Calculated properties

Calculations on substitutional S on the Si sublattice at the (211) twin boundary in C11b WSi₂ (solute on the Si site 2.5 Å away from the interface plane, boundary area of 0.85 nm² per solute atom) with DFT-r2SCAN (remark: not checked against measurements) yield a segregation energy from a substitutional site in bulk WSi2 (negative if bound) of -0.45 eV.

With DFT-r2SCAN, we obtain for Sb substituting for Si at the tetragonal WSi₂(110)/Ta-terminated WC-type TaN(0001) coincidence interface (solute coverage 1 atom per 0.71 nm², 4:9 coincidence cell, 0.2° rotation, TaN strained 3.1% and 2.3%) (remark: not checked against measurements; an idealized interface, with no sites tried inside the TaN) a segregation energy from a substitutional site in bulk WSi2 (negative if bound) (most stable site) of -0.54 eV.

With DFT-r2SCAN, we obtain for Co in place of Si at the WSi₂(110) (tetragonal) / TiN(111) (Ti-terminated) coincidence interface (solute coverage 1 atom per 0.71 nm², 4:9 coincidence cell, 0.2° rotation, TiN strained 1.2% and 0.4%) (remark: not checked against measurements; an idealized interface, with no sites tried inside the TiN; may not be fully relaxed) a segregation energy from a substitutional site in bulk WSi2 (negative if bound) (most stable site) of -0.71 eV.